Calculated properties

Q: What does DFT (r2SCAN) give for Li4Rh4PbSi3 (I4mm)?
A: The energy of formation is -0.59 eV/atom.

Task: estimate the DFT (r2SCAN) result for SnSe2O6 (#14) ((100) plane strained biaxially by -2.4%) (remark: without LO-TO splitting).
Answer: top optical phonon 897 cm-1